* (101) surface of α-cristobalite SiO2 with 4.9 Q³ silanols/nm², band of the O-H stretch of OH bonded to Hf and Zn (one mode per cell) at the reacting site after the step Hf-O-H* + ZnEt2 → Hf-O-ZnEt* + C2H6 (earlier: HfCl4 binds at O-H and loses Cl as HCl, then H2O replaces the grafted group's Cl with OH, releasing HCl (three times)), computational cell 1.6 nm² in area: r2SCAN+rVV10 (remark: not checked against measurements; the product may have lower forms) infrared intensity I⊥ (per cell, field perpendicular to the surface plane) 18 km/mol